With sX-LDA, we obtain for a P atom occupying a S lattice site in rhombohedral RaSrS2 in #166 (site fraction 1/14) a total spin moment per cell of 1 μB and a max. atomic spin moment ms of 0.362 μB.
With vdW-DF-cx, we obtain for a neutral K vacancy defect in rhombohedral KNa2AsI6 in #146 (40 atoms per supercell) (remark: doubtful: the moment doesn't fit the electron count, so bands are partly filled on this k-mesh) a total spin moment per cell of 0.859 μB and a max. atomic spin moment ms of 0.095 μB.
Calculations on a neutral Al-on-As antisite defect (site 1 of 2) in tetragonal ordered In0.4Al0.6As0.8Sb0.2 in #119 (30 atoms per supercell) with DD-RSH-CAM (remark: doubtful) yield a total spin moment per cell of 0.000 μB.
Calculations on a F atom occupying an O lattice site (site 3 of 3) in monoclinic NaPb2O6I in #14 (site fraction 1/24) with r²SCAN yield a total spin moment per cell of 1 μB and a max. atomic spin moment ms of 0.187 μB.
Calculations on a Cl atom occupying a Se lattice site (site 5 of 6) in triclinic Rb2ZnP2Se6 in #2 (site fraction 1/24) with LDA yield a total spin moment per cell of 1 μB and a max. atomic spin moment ms of 0.328 μB.
Calculations on a neutral Co vacancy in Co3AuN in Pm-3m (35-atom cell) with HSE06 (remark: doubtful: the cells may be in different spin or electronic states, so their differences needn't come from the stated change) yield a total spin moment per cell of 36.14 μB and a max. atomic spin moment ms of 2.057 μB.
Calculations on Fe substituting for Ni in MgNiO2 in Pmmm (1 in 8) with PBEsol (remark: doubtful: the moment doesn't fit the electron count, so bands are partly filled on this k-mesh) yield a total spin moment per cell of 2.228 μB and a max. atomic spin moment ms of 3.291 μB.
Calculations on a neutral F interstitial in NaInGe2O6 in C2/c (40-atom cell) with r2SCAN+D3(BJ) yield a total spin moment per cell of 1 μB and a max. atomic spin moment ms of 0.723 μB.
Calculations on a neutral C-on-N antisite defect in monoclinic AgNCO in #11 (32 atoms per supercell) with r2SCAN+D4 yield a total spin moment per cell of 1 μB and a max. atomic spin moment ms of 0.190 μB.
With PBEsol+U, we obtain for a Mo atom occupying a Sn lattice site in chalcopyrite ZnSnP2 (site fraction 1/10) a total spin moment per cell of 2.002 μB and a max. atomic spin moment ms of 1.341 μB.
Calculations on substitutional Ni in cubic diamond (C) (site fraction 1/54) with PBEsol+SOC (remark: doubtful: the moment doesn't fit the electron count, so bands are partly filled on this k-mesh) yield a total spin moment per cell of 0.814 μB, a max. atomic spin moment ms of 0.340 μB and a largest absolute orbital contribution to an atom's magnetic moment of 0.010 μB.
With rVV10, we obtain for a Si atom occupying a B lattice site in rhombohedral Be2H4BNO3F2 in #146 (site fraction 1/4) a total spin moment per cell of 1 μB and a max. atomic spin moment ms of 0.131 μB.
With HSE06, we obtain for a Si atom occupying a Ga lattice site in cubic Ti6Ga2C in #225 (site fraction 1/8) (remark: doubtful) a total spin moment per cell of 8.36 μB.
Calculations on a neutral Cu-on-Cr antisite in CuCr2O4 in Fd-3m (28-atom cell) with HSE06 (remark: doubtful) yield a total spin moment per cell of 15 μB and a max. atomic spin moment ms of 2.870 μB.
Calculations on a neutral Cl-on-Tl antisite defect in rhombohedral TlO3Cl in #160 (35 atoms per supercell) with PBEsol (remark: doubtful: the moment doesn't fit the electron count, so bands are partly filled on this k-mesh) yield a total spin moment per cell of 1.794 μB and a max. atomic spin moment ms of 0.410 μB.
Calculations on a S atom occupying a P lattice site in cubic RbK2P in #225 (site fraction 1/8) with PBEsol+D3(BJ) (remark: doubtful) yield a total spin moment per cell of 0.000 μB and a max. atomic spin moment ms of 0.000 μB.
Calculations on a Fe atom occupying a Zn lattice site in orthorhombic perovskite ZnGeO3 (site fraction 1/8) with r2SCAN+rVV10 yield a total spin moment per cell of 4.074 μB and a max. atomic spin moment ms of 3.558 μB.
Calculations on a Ru atom occupying a Zr lattice site in tetragonal ZrO2 in #137 (site fraction 1/16) with r2SCAN+D3(BJ)-ATM yield a total spin moment per cell of 2 μB and a max. atomic spin moment ms of 1.262 μB.
With optB88-vdW, we obtain for a neutral Ge vacancy defect in alpha-cristobalite GeO2 in #92 (24 atoms per supercell) a total spin moment per cell of 4 μB and a max. atomic spin moment ms of 0.923 μB.
Calculations on a vanadium atom occupying a Ge lattice site in orthorhombic Ga2GeO5 in #58 (site fraction 1/4) with PBEsol yield a total spin moment per cell of 1 μB.
With MS0, we obtain for a Nb atom occupying an In lattice site in wurtzite InAs in #186 (site fraction 1/18) (remark: doubtful: the moment doesn't fit the electron count, so bands are partly filled on this k-mesh) a total spin moment per cell of 1.749 μB and a max. atomic spin moment ms of 1.178 μB.
With r2SCAN+rVV10, we obtain for a neutral Mn vacancy in Sr2MnSi2O7 in P-421m (48-atom cell) a total spin moment per cell of 13 μB and a max. atomic spin moment ms of 4.169 μB.
With HSE06, we obtain for a vanadium atom occupying a Zr lattice site in tetragonal ZrMoO4 in #141 (site fraction 1/4) a total spin moment per cell of 9 μB.
With r²SCAN, we obtain for a F atom occupying an O lattice site (4-fold site) in rhombohedral KVS2O8 in #148 (site fraction 1/32) a total spin moment per cell of 9 μB and a max. atomic spin moment ms of 1.916 μB.